GaN(0001) with every outermost Ga atom capped, 75% by OH and 25% by H2O, reaction MoF6 → MoF5* + F*, lateral cell area: 1.05 nm²
functional: rev-vdW-DF2//r2SCAN+rVV10
remark: not checked against measurements; other bonds change too; the polar slab has an unscreened field; the slab has a lower form
E(adsorbed products) − E(separated reactants), with the surface annealed: -1.59 eV

amorphous HfO2 slab terminated by 6.7 F per nm², MoO2Cl2 adsorbed on a full inhibitor layer of butanethiol (bound by BuSH + F* → C4H9S* + HF; 4.2 per nm²), 1.19 nm² periodic slab, gas held at 10 Pa
functional: transition-state theory on rev-vdW-DF2//r2SCAN+rVV10
remark: not checked against measurements; one patch of a glass that a learned potential made; the slab has a lower form; with estimated vibrations
log10 of the fractional coverage of physisorbed or chemisorbed intact molecules in equilibrium with the gas at 400 °C, not counting reactions: -8.1

wz-CoO(0001) with 5.7 bridging OH nm⁻², as a model of the native oxide on cobalt, reaction C4H9S* + H2O → BuSH + OH* at a full inhibitor layer of butanethiol (bound by BuSH + OH* → C4H9S* + H2O; 5.7 per nm²), lateral cell area: 1.40 nm²
functional: rev-vdW-DF2//r2SCAN+rVV10
remark: r2SCAN+rVV10 missed its lab check on layers' densities and losses; this method nearly closes the oxide's gap
TS energy relative to separated reactants: 0.43 eV
final-state energy with products adsorbed, relative to reactants at infinite separation: 0.20 eV
ΔE, separated reactants → separated products: 1.30 eV
overall reaction energy, separated reactants to separated products (annealed surface): 0.92 eV
energy required to desorb the gaseous product: 1.10 eV

a-SiO2 slab with 4.1 surface OH per nm², reaction O-H* + Cu(dmap)2 → O-Cu(dmap)* + Hdmap (Cu(dmap)2 = bis(1-dimethylamino-2-propoxo)copper) at a full inhibitor layer of (dimethylamino)trimethylsilane (bound by SiMe3(NMe2) + H* → SiC3H9* + C2H7N; 2.8 per nm²), 1.45 nm² periodic slab, gas held at 10 Pa
functional: transition-state theory on rev-vdW-DF2//r2SCAN+rVV10
remark: not checked against measurements; crowded by its periodic images; one patch of a glass that a learned potential made; the slab has a lower form; with estimated vibrations
log10(r_net / s⁻¹) per site at 150 °C, competing reactions neglected: -22.9
log10(r_net / s⁻¹) per site at 250 °C, competing reactions neglected: -19.5
log10(r_net / s⁻¹) per site at 350 °C, competing reactions neglected: -17.2

bare cubic TaN(100), distorted, reaction [C6H5N]H* + Hf(NMe2)4 → [C6H5N]Hf(NMe2)3* + HNMe2 (Hf(NMe2)4 = tetrakis(dimethylamido)hafnium) at a full inhibitor layer of aniline (bound by aniline → C6H6N* + ½ H2; 3.9 per nm²), 1.54 nm² periodic slab, gas held at 10 Pa
functional: transition-state theory on r2SCAN+rVV10
remark: not checked against measurements; from a constrained structure, not a true saddle; its electronic state is in doubt; the ideal slab's distortion is peculiar to this cell; with estimated vibrations
log10 of the prefactor of the reaction from the adsorbed state in s⁻¹ at 250 °C: 6.6
log10 of the rate constant from the adsorbed state in s⁻¹ at 250 °C: -35.2

β-Si3N4(0001) with 6.0 OH and 6.0 NH per nm², carrying the product of O-H* + Ru(cymene)(chd) → O-Ru(cymene)(chd·H)*, reaction Ru(cymene)(chd·H)* + H2 → RuH(cymene)* + chd·H2, 1.50 nm² cell, gas at 10 Pa
functional: transition-state theory on rev-vdW-DF2//r2SCAN+rVV10
remark: not checked against measurements; a lower path may exist; the saddle may be that of another motion; the slab has a lower form
log10(r_net / s⁻¹) per site at 150 °C, competing reactions neglected: -2.8
log10(r_net / s⁻¹) per site at 250 °C, competing reactions neglected: -1.3
log10(r_net / s⁻¹) per site at 350 °C, competing reactions neglected: -0.3
log10(r_net / s⁻¹) per site at 450 °C, competing reactions neglected: 0.5

amorphous Al2O3 with 7.2 OH per nm², reaction O-H* + Si(nPr)Cl3 → O-Si(nPr)Cl2* + HCl (Si(nPr)Cl3 = trichloro(propyl)silane), 1.11 nm² cell, gas at 10 Pa
functional: transition-state theory on r2SCAN+rVV10
remark: this method missed its lab check on sticking probabilities; a lower path may exist; an adduct forms first, over the path's highest saddle; one patch of a glass that a learned potential made; other bonds change too; the slab has a lower form
log10 of the reaction probability per surface collision at 250 °C: -1.9

disordered RuO2/Ru(0001) with 3.8 OH nm⁻², a stand-in for ruthenium's native oxide, reaction Ru(EtCp)2 → C14H17Ru* + H* (by C-H scission, and then H2O leaves to the gas; Ru(EtCp)2 = bis(ethylcyclopentadienyl)ruthenium) at a full inhibitor layer of pyridine (bound by pyridine → pyridine*; 1.9 per nm²), 1.57 nm² periodic slab, gas held at 10 Pa
functional: transition-state theory on optB88-vdW//r2SCAN+rVV10
remark: not checked against measurements; its electronic state is in doubt; one patch of a glass that a learned potential made; the reference layer relaxed to a lower form; with estimated vibrations
Arrhenius activation energy of the surface reaction starting from the adsorbed state at 250 °C: 1.29 eV
log10 of the rate constant from the adsorbed state in s⁻¹ at 250 °C: 1.1
log10 of the reverse rate constant in s⁻¹ at 250 °C: 9.9
Arrhenius activation energy for product desorption into the gas phase at 250 °C: 0.54 eV
log10 of the first-order rate constant for desorption of the gaseous product in s⁻¹ at 250 °C: 8.2
log10 of the reaction probability per surface collision at 250 °C: -6.5

(OH + H)/Si(100)-(2×1) (1 OH and 1 H per dimer, all OH on the same side of the row), RuO4 adsorbed, 1.18 nm² periodic slab, gas held at 10 Pa
functional: transition-state theory on optB88-vdW//r2SCAN+rVV10
remark: not checked against measurements; a lower, reacted state exists; an electron probably moves on adsorption
log10 of the fractional coverage of physisorbed or chemisorbed intact molecules in equilibrium with the gas at 250 °C, not counting reactions: -4.8

clean Ru(0001), reaction HfCp(NMe2)3 → C11H22HfN3* + H* (by C-H scission; HfCp(NMe2)3 = (cyclopentadienyl)tris(dimethylamido)hafnium) at a full inhibitor layer of butyltrihydroxysilane (bound by Si(nBu)(OH)3 → SiC4H11O3* + ½ H2; 5.1 per nm²), 1.57 nm² periodic slab, gas held at 10 Pa
functional: transition-state theory on optB88-vdW//r2SCAN+rVV10
remark: not checked against measurements; from a constrained structure, not a true saddle; the final products' energy is unknown; with estimated vibrations
log10(r_net / s⁻¹) per site at 150 °C, competing reactions neglected: -77.5
log10(r_net / s⁻¹) per site at 250 °C, competing reactions neglected: -64.0
log10(r_net / s⁻¹) per site at 350 °C, competing reactions neglected: -54.9

bare W(110), reaction W(CO)6 → W(CO)5* + CO* at a full inhibitor layer of aniline (bound by aniline → C6H6N* + ½ H2; 2.7 per nm²), less one molecule per cell,, 1.48 nm² cell, gas at 10 Pa
functional: transition-state theory on optB88-vdW//r2SCAN+rVV10
remark: not checked against measurements; from a constrained structure, not a true saddle; the top may be a constrained point on the way into the layer; with estimated vibrations
Arrhenius activation energy of the surface reaction starting from the adsorbed state at 250 °C: 0.36 eV
log10 of the rate constant from the adsorbed state in s⁻¹ at 250 °C: 13.0
log10 of the reaction probability per surface collision at 250 °C: -0.5

clean Cu(110), reaction [C6H6N]* + MoCl5 → Cl* + [C6H6N]MoCl4* at a full inhibitor layer of aniline (bound by aniline → C6H6N* + ½ H2; 3.7 per nm²), lateral cell area: 1.08 nm²
functional: optB88-vdW//r2SCAN+rVV10
remark: not checked against measurements; a lower path may exist; an unconfirmed saddle; the adsorbed precursor is ionized, so this holds only at about one per cell
activation barrier from the adsorbed state: 0.98 eV

clean Co(0001), reaction HfCp2Cl2 → C10H9Cl2Hf* + H* (by C-H scission; HfCp2Cl2 = dichlorobis(cyclopentadienyl)hafnium), lateral cell area: 0.84 nm²
functional: RPBE//r2SCAN+rVV10
remark: r2SCAN+rVV10 missed its lab check on barriers
TS energy relative to separated reactants: 1.74 eV

clean Rh(111), reaction Ru(EtCp)2 → C14H17Ru* + H* (by C-H scission; Ru(EtCp)2 = bis(ethylcyclopentadienyl)ruthenium), lateral cell area: 0.99 nm²
functional: r2SCAN+rVV10
remark: this method missed its lab check on barriers; a higher saddle may lie on the way; crowded by its periodic images; r2SCAN+rVV10's magnetism here may be an artefact
TS energy relative to separated reactants: -1.86 eV

clean Mo(110), MoO2Cl2 adsorbed on a full inhibitor layer of butanethiol (bound by BuSH → C4H9S* + ½ H2; 5.9 per nm²), less one molecule per cell,, lateral cell area: 1.54 nm²
functional: r2SCAN+rVV10
remark: it binds more strongly between the inhibitors; the adsorbed precursor is ionized, so this holds only at about one per cell
nearest-neighbor distance from the molecule's Mo to inhibitor H: 3.21 Å
h(Mo) of the precursor above the uppermost heavy atom of the unperturbed layer: 1.0 Å
net Bader charge of the adsorbed molecule: -0.60 e

a-MoO3 surface (4.1 OH nm⁻²) representing the native oxide of molybdenum, reaction O-H* + Mo(C6H6)2 → O-Mo(C6H6)(C6H6·H)*, lateral cell area: 1.46 nm²
functional: r2SCAN+rVV10
remark: not checked against measurements; a structure isn't fully relaxed; one patch of a glass that a learned potential made
final-state energy with products adsorbed, relative to reactants at infinite separation: -2.13 eV